Simulation summary

Q: What does DFT-PBEsol give for Ti5Mo3C2N2 [C2] (+2.25% shear strain between [100] and [010])?
A: The density of states within about 0.4 eV of the Fermi level is 0.644 states/eV per atom, the energy relative to the unstrained cell is 1.876 meV/atom and the shear stress is 2.193 GPa.

Task: estimate the DFT-HSE06 result for monoclinic Pb5Se5O [C2/m, no. 12].
Answer: density of states within about 0.4 eV of the Fermi level 0.334 states/eV per atom

Q: What does SOGGA11 give for tetragonal CrRhNi2 [I-4m2, no. 119]?
A: The density of states within about 0.4 eV of the Fermi level is 1.313 states/eV per atom and the largest spin moment on one atom is 0.965 μB.

Task: estimate the SOGGA result for rhombohedral NbSi6C3Ge4 [R3m, no. 160].
Answer: density of states within about 0.4 eV of the Fermi level 0.266 states/eV per atom